Simulation summary

Within r2SCAN meta-GGA, PbPd₂K (P6₃/mmc) is found to have a bulk modulus of 35 GPa. BiSc₂Sb (R3̄m) was studied in r2SCAN meta-GGA, where its bulk modulus equals 67 GPa. Within r2SCAN meta-GGA, Th₃PN₃ (R3m) is found to have a bulk modulus of 133 GPa. Pd₂TlTe₃ (P3̄m1) was studied in r2SCAN meta-GGA, where its bulk modulus equals 27 GPa. RhScGe (P6̄2m) was studied in r2SCAN meta-GGA, where its bulk modulus equals 154 GPa. Within r2SCAN meta-GGA, spinel Fe₂CdO₄ is found to have a bulk modulus of 170 GPa. Within r2SCAN meta-GGA, MgSO₃ (Pnma) is found to have a bulk modulus of 95 GPa. Within r2SCAN meta-GGA, ZnSc₂S (P6₃/mmc) is found to have a bulk modulus of 82 GPa. tetragonal gamma-AlLiO₂ was studied in r2SCAN meta-GGA, where its bulk modulus equals 101 GPa. Within r2SCAN+D4, YSb₃Te₆ (P2₁/m) is found to have a bulk modulus of 27 GPa. Within r2SCAN meta-GGA, HfZnO₃ (R3̄c) is found to have a bulk modulus of 204 GPa. GdBa₂O₄ (I4/mmm) was studied in r2SCAN meta-GGA, where its bulk modulus equals 89 GPa. Mo₂ScCsO₈ (P3̄m1) was studied in r2SCAN meta-GGA, where its bulk modulus equals 30 GPa. PtMo₅Ta₆ (Immm) was studied in r2SCAN meta-GGA, where its bulk modulus equals 245 GPa. Within r2SCAN meta-GGA, Ba2Zn3Si (Fmmm) is found to have a bulk modulus of 38 GPa. BeHg₃Te₄ (P4̄3m) was studied in r2SCAN meta-GGA, where its bulk modulus equals 44 GPa. GaFe₈ (R3̄) was studied in r2SCAN meta-GGA, where its bulk modulus equals 166 GPa. Within r2SCAN+rVV10, Nd₄B₄O₁₁F₂ (C2/c) is found to have a bulk modulus of 158 GPa. Y₄O (C2/c) was studied in r2SCAN meta-GGA, where its bulk modulus equals 45 GPa. Within r2SCAN meta-GGA, Bi2O2S (Pnnm) is found to have a bulk modulus of 57 GPa. Within r2SCAN meta-GGA, NiSbO₄ (I4₁md) is found to have a bulk modulus of 196 GPa. Bi5Fe2O12 (C2/m) was studied in r2SCAN+U, where its bulk modulus equals 132 GPa. FeTiAs (Pnma) was studied in r2SCAN meta-GGA, where its bulk modulus equals 147 GPa. Within r2SCAN meta-GGA, Au₃Pd₂Y₃ (P6̄2m) is found to have a bulk modulus of 99 GPa.